First-principles data

[r2SCAN] TaPt2 (space group Immm): net spin moment = 0.0 Bohr magnetons per atom
[r2SCAN] NaCuMnTe2 (space group P-6m2): net spin moment = 0.0 Bohr magnetons per atom
[r2SCAN] NaGaH2 (space group Cmcm): net spin moment = 0.0 Bohr magnetons per atom
[r2SCAN+rVV10] Ba2P (space group Fd-3m): net spin moment = 0.0 Bohr magnetons per atom
[r2SCAN] BaCaFe2O5 (space group P4/mmm): net spin moment = 0.0 Bohr magnetons per atom
[PBE] Cr2PtAu (space group Cmmm): net spin moment = 0.0 Bohr magnetons per atom
[r2SCAN] Pt6Sb (space group P4/mmm): net spin moment = 0.0 Bohr magnetons per atom
[r2SCAN] Li3PS4 (space group P-43m): net spin moment = 0.0 Bohr magnetons per atom